Simulation summary

crystal; symmetry; system; theory; N–Nb bond length at the defect [Å]
monoclinic ZrO2; P21/c; N on O's site next to Nb on Zr's site, charge 0, at a 4-fold site of O, C1 symmetry; RPBE at r2SCAN's lattice; 1.954